First-principles data

compound, symmetry, case, method, remark, result
"Si–C bond scission in SiF₃-CH₃, a molecular model of low-k organosilicate glass, via acidic hydrolysis with H₃O⁺ in water", -, "1 further explicit water, etchant at 1 mol/L, associative path", LC-ωPBE-D3(BJ)/SMD//B3LYP-D4, "this method missed its lab check; the change with temperature is unreliable; with so few waters the separated reactants lie too high, so the etchant seems too reactive", per-bond log10 TST rate (rate in s⁻¹) for 1 M etchant at T = 80 °C -18.3; per-bond log10 TST rate (rate in s⁻¹) for 1 M etchant at T = 160 °C -14.0
Ga vacancy near the interface of Al2O3 on GaN(0001), -, "GaN side of interface 1, the Ga-face (0001) of GaN facing Al₂O₃, 3.4 Å in, 4 N neighbours", DFT-HSE06, one site in one model; the defect moves or rebonds away from this site; includes a wider rearrangement of the stack; not converged with the cell's size; this method missed its lab check, "(+4/+3) charge transition level above the VBM of GaN 0.38 eV; (+4/+3) charge transition level below the CBM of GaN 2.83 eV; trap energy ET − EV for the +4/+3 transition, with respect to the a-Al₂O₃ valence band 0.77 eV; (+4/+3) charge transition level below the CBM of amorphous Al₂O₃ 4.66 eV; (+3/+2) charge transition level above the VBM of GaN 1.36 eV; (+3/+2) charge transition level below the CBM of GaN 1.85 eV"
the fcc Rh(111) / 11 atomic planes of N-terminated rock-salt TiN(111) / fcc Rh(111) junction, -, "listed from the bottom up, matched at 9:7:9 surface cells, strained by up to 1.2%, each crystal's close-packed rows turned from the last one's by 19° then 19°, the two leads twinned", DFT-r2SCAN, an idealized interface, areal Bader charge density of the bottom Rh 3.1 e/nm²; total Bader net charge of the TiN divided by cross-sectional area -6.1 e/nm²; Q_Bader/A of the upper Rh 3.1 e/nm²
gas-phase dissociative electron attachment e⁻ + InMe2(NCO) → InMe2⁻ + NCO, -, -, B2GP-PLYP-D3(BJ)//ωB97X-D3(BJ), not checked against measurements, reaction threshold energy from thermochemistry at 0 K 3.07 eV
ZrSiO4, I41/amd, Ir on Zr's site, DD-RSH-CAM, -, "zero-phonon line for electron capture in charge state 0 4.73 eV; relaxation energy E_rel (electron capture, initial charge 0) 0.89 eV; average phonon energy for electron capture in charge state 0 98 meV; lower limit on the Huang–Rhys factor for electron capture by a center of charge 0 9.0; classical electron capture barrier for charge state 0 4.17 eV; luminescence band maximum for radiative capture of an electron by the defect with charge 0 3.84 eV"
gaseous LuBr2, -, name: lutetium dibromide, ωB97M-V without VV10//ωB97X-D3(BJ), -, electric dipole moment 2.32 D
formation of Ru(acac)* and acac* from Ru(acac)2* on Ru(10-11), -, acac: acetylacetonate, harmonic transition-state theory on r2SCAN+rVV10//rev-vdW-DF2, "the same calculation in rev-vdW-DF2 missed its lab check on barriers; close to its periodic image, so may depend on the cell's size; no saddle, and the path may rise further", "log10(k_rev/s⁻¹) at 300 °C, per site at unit coverages -2.9"
amorphous In-Ga-Zn oxide (In:Ga:Zn = 1:4:1), -, "O atom (bonded to 3 Ga and 1 Zn at 1.88 to 2.03 Å), defect-free, quenched sample 1", r2SCAN with semicore states, such values missed their lab check; a learned potential made the glass, nuclear quadrupole coupling constant C_Q of ¹⁷O -2.58 MHz
a single Co adatom on bare TiN(100), -, -, r2SCAN+rVV10, this method missed its lab check on metal adatoms; the program warned about an electronic state; functionals disagree on its spin, "E_ads (vs. isolated atom, negative = bound) -2.310 eV"
monoclinic Ga₂O₃, C2/m, "β-Ga2O3 structure, b < c < a, β = 104°, uniaxial tensile stress along [10-1]", HSE06 on r2SCAN geometries, the same calculation in r2SCAN missed its lab check; in r2SCAN an instability sets in before the peak, ideal tensile strength estimated at the r2SCAN peak strain 14.2 GPa
"Rh/Rh(2 ML)/Ir(111) (single adatom, pseudomorphic film)", -, -, DFT-PBEsol, functionals disagree on its spin; the added element's arrangement is assumed, "d_min(adatom–Rh) at the lowest-energy adsorption site 2.42 Å; height h at the preferred adsorption site, above the top atom of the clean surface 1.76 Å; Bader charge in the ground-state adsorption site 0.02 e; magnitude of the adatom's Hirshfeld magnetic moment (spin only) at the lowest-energy site 0.00 Bohr magnetons; energy in the hcp hollow less that in the fcc hollow -0.124 eV"
peroxide-type STH defect (q = +2) in a-InGaZnO (In/Ga/Zn = 4/1/1), -, "on atoms within a few Å of an O site at the top of the valence band, originally bonded to Ga at 1.83 Å, Zn at 1.94 Å, Zn at 2.10 Å, In at 2.17 Å, Fermi level at the conduction band minimum, against the perfect film", HISS, "a learned potential made the glass; not checked against measurements, and a related check on crystals missed; one site in one model", formation energy in charge state +2 3.57 eV
AlN, P6₃mc, "ordered alloy with silicon at a site fraction x = 1/8 on the nitrogen sublattice, hexagonal wurtzite, P3m1-symmetric Al₈N₇Si cell with no net charge, stretched along [0001], free of lateral and shear stress", DFT-r2SCAN, "run without spin, though a magnetic state lies lower at the highest stress", dilatation at 1% applied strain in tension 0.6 %; dilatation at 2.5% applied strain in tension 1.5 %; dilatation at 5% applied strain in tension 3.0 %; dilatation at 7.5% applied strain in tension 4.8 %; dilatation at 8.8% applied strain in tension 5.7 %; dilatation at 10% applied strain in tension 6.6 %
unsupported ultrathin film of rutile-phase SnO₂ (P42/mnm) consisting of 10 cation planes parallel to (001), -, clean slab, r2SCAN+rVV10, not checked against measurements; the k-mesh can miss a band edge, "electron affinity (EA) based on the bulk conduction band edge, averaged over the top and bottom surfaces 4.83 eV"
the gas-phase dissociation GaBr2I → GaBrI + Br, -, -, CCSD(T)//ωB97X-D3(BJ), not checked against measurements, energy required to break the bond at T = 0 K 3.47 eV
bcc-W(001)/C/bcc-W(001) with an interfacial C areal density of 8.3 nm⁻², -, "layers listed bottom to top, close-packed directions aligned", DFT-r2SCAN, this method missed its lab check; an idealized interface; it has moments that may be an artifact, work of separation at the weakest cut 4.71 J/m^2